crystal, symmetry, method, result
ZnSrF4, "Cmc21, orthorhombic", r2SCAN, first-neighbor distance r(Zn–F) 1.97 Å; first-neighbor distance r(Sr–F) 2.45 Å
Al2Pd2La, "P4/nmm, tetragonal", r2SCAN, first-neighbor distance r(Pd–Al) 2.52 Å; first-neighbor distance r(La–Pd) 3.34 Å
Pu2MnRbSe4, "Cmcm, orthorhombic", r2SCAN+rVV10, first-neighbor distance r(Mn–Se) 2.48 Å; first-neighbor distance r(Pu–Se) 2.91 Å; first-neighbor distance r(Rb–Se) 3.36 Å
In2Cu9Y, "R-3m, rhombohedral", r2SCAN, NN Cu–Cu separation 2.47 Å; first-neighbor distance r(Cu–In) 2.85 Å; first-neighbor distance r(Y–Cu) 2.89 Å
AlCr4Ta5, "P4/mmm, tetragonal", r2SCAN, first-neighbor distance r(Ta–Cr) 2.61 Å; first-neighbor distance r(Ta–Al) 2.78 Å
Sn2CuMgAs4, "I-4, tetragonal", r2SCAN+rVV10, first-neighbor distance r(Cu–As) 2.36 Å; first-neighbor distance r(Mg–As) 2.59 Å; first-neighbor distance r(Sn–As) 2.62 Å
NiCaH3, "Pm-3m, cubic", r2SCAN, first-neighbor distance r(Ni–H) 1.75 Å; first-neighbor distance r(Ca–H) 2.47 Å
MgZr2Se4, P2/m, r2SCAN, first-neighbor distance r(Mg–Se) 2.70 Å; first-neighbor distance r(Zr–Se) 2.71 Å
FrAsO2, Pbcm, r2SCAN, first-neighbor distance r(As–O) 1.69 Å; first-neighbor distance r(Fr–O) 2.99 Å
ZnPt2Sr2, "Immm, orthorhombic", r2SCAN, first-neighbor distance r(Pt–Zn) 2.62 Å; first-neighbor distance r(Sr–Pt) 3.18 Å
UY2Rb2Te6, "C2/m, monoclinic", r2SCAN+rVV10, first-neighbor distance r(U–Te) 3.07 Å; first-neighbor distance r(Y–Te) 3.08 Å; first-neighbor distance r(Rb–Te) 3.63 Å
SnRuMnTa, "F-43m, cubic", r2SCAN, first-neighbor distance r(Mn–Sn) 2.70 Å; first-neighbor distance r(Ta–Mn) 2.70 Å; first-neighbor distance r(Ta–Ru) 2.70 Å
RuK2OF4, "Pbam, orthorhombic", r2SCAN, first-neighbor distance r(Ru–O) 1.83 Å; first-neighbor distance r(Ru–F) 2.00 Å; first-neighbor distance r(K–F) 2.71 Å
Cr3TeI6Cl, "P3m1, trigonal", r2SCAN+U+rVV10, first-neighbor distance r(Cr–Cl) 2.55 Å; first-neighbor distance r(Cr–Te) 2.72 Å; first-neighbor distance r(Cr–I) 2.74 Å
Au3Y4Ge, "Pmm2, orthorhombic", r2SCAN, first-neighbor distance r(Au–Ge) 2.88 Å; NN Au–Au separation 2.96 Å; first-neighbor distance r(Y–Au) 3.00 Å; first-neighbor distance r(Y–Ge) 3.00 Å
RbK2Sn2Cl7, Imm2, r2SCAN+rVV10, first-neighbor distance r(Sn–Cl) 2.52 Å; first-neighbor distance r(K–Cl) 2.93 Å; first-neighbor distance r(Rb–Cl) 3.41 Å
LaY4Cu5, P4/mmm, r2SCAN, first-neighbor distance r(Y–Cu) 2.95 Å; first-neighbor distance r(La–Cu) 3.18 Å
Pa2Se4Br, Ima2, r2SCAN+rVV10, first-neighbor distance r(Pa–Se) 2.77 Å; first-neighbor distance r(Pa–Br) 2.94 Å
Ce4O4Br3Cl, "Amm2, orthorhombic", r2SCAN+rVV10, first-neighbor distance r(Ce–O) 2.35 Å; first-neighbor distance r(Ce–Cl) 3.15 Å; first-neighbor distance r(Ce–Br) 3.22 Å
Bi2Sr6PN, "P21/c, monoclinic", r2SCAN+rVV10, first-neighbor distance r(Sr–N) 2.62 Å; first-neighbor distance r(Sr–P) 2.91 Å; first-neighbor distance r(Sr–Bi) 3.43 Å
CuBi3SrS6, "Pmc21, orthorhombic", r2SCAN, first-neighbor distance r(Cu–S) 2.30 Å; first-neighbor distance r(Bi–S) 2.60 Å; first-neighbor distance r(Sr–S) 3.02 Å
RbCmCl4, "P-1, triclinic", r2SCAN+rVV10, shortest Cm–Cl bond length 2.69 Å; first-neighbor distance r(Rb–Cl) 3.22 Å
CoMoTa2, "P4/mmm, tetragonal", r2SCAN, first-neighbor distance r(Ta–Co) 2.71 Å; first-neighbor distance r(Ta–Mo) 2.74 Å
TaTl2RbSe4, "I-42m, tetragonal", r2SCAN+rVV10, first-neighbor distance r(Ta–Se) 2.40 Å; first-neighbor distance r(Tl–Se) 3.18 Å; first-neighbor distance r(Rb–Se) 3.42 Å